Calculated properties

HSE06 ΔSCF on r2SCAN+rVV10 geometries run on clean monoclinic HfO2(001) surface, surface O atom (bonded to 2 Hf, and to Al of the adsorbate; level with the adsorbate-free surface's top heavy atom) beside intact adsorbed AlEt3, coverage 0.95 × 10¹⁴ cm⁻² (remark: its lab check passed, but had no case like this; the surface is metastable, as it has a lower form; at best metastable, as a reacted form is lower) finished: O 1s binding energy (referenced to the vacuum level of the adsorbate-free surface, calibrated to one measured line) = 535.93 eV, O 1s CLS relative to the substrate component = -0.12 eV